DFT results

We ran r2SCAN+rVV10 on WF$_{6}$ adsorbed on hydroxylated monoclinic HfO$_{2}$($\bar{1}$11), with 2.3 terminal OH, 2.3 bridging OH and 2.3 H$_{2}$O per nm² (molecularly adsorbed at 0.76 per nm²) (remark: a bond of the surface opens) and found that its closest bonding distance of adsorbate F to surface Hf is 2.11 angstrom, its closest bonding distance of adsorbate W to surface O is 1.95 angstrom, its O-H(surf)···F hydrogen bond length (shortest, H···F) is 1.88 angstrom and its largest adsorption-induced change in W-F bond length is 0.278 angstrom.